Calculated properties

| crystal | space group | method | result |
|---|---|---|---|
| Cs₂MgPo₂ | Ibam, orthorhombic | r²SCAN+rVV10 | mean Bader charge (Cs) 0.75 e; mean Bader charge (Mg) 1.55 e; mean Bader charge (Po) -1.52 e |
| ScSi | Pnma, orthorhombic | r2SCAN meta-GGA | resistivity times mean free path along worst axis 40.2 ×10⁻¹⁶ Ω m² |
| Cm₅PS₄ | R-3m, rhombohedral | r2SCAN meta-GGA | nearest neighbours (Cm–S) 2.81 Å; nearest neighbours (Cm–P) 2.82 Å |
| CaPtSb | Pnma, orthorhombic | r2SCAN meta-GGA | computed band gap 0.00 eV |
| Rb₂Cu₂PdBr₆ | C2/m, monoclinic | HSE06 hybrid DFT | computed least direct gap 1.81 eV; computed band gap with spin-orbit coupling 1.66 eV |
| MnSbO₄ | Pbcn, orthorhombic | r²SCAN+U | mean Bader charge (Mn) 1.90 e; mean Bader charge (Sb) 3.10 e; mean Bader charge (O) -1.25 e |
| Ag₂GeSeS₂ | Cmc2₁, orthorhombic | r2SCAN meta-GGA | distance to the next valence band 0.03 eV |
| Ta₄NiGe | P4/mcc, tetragonal | r2SCAN meta-GGA | permittivity at 633 nm (ε1) 6.7; permittivity at 633 nm (ε2) 25 |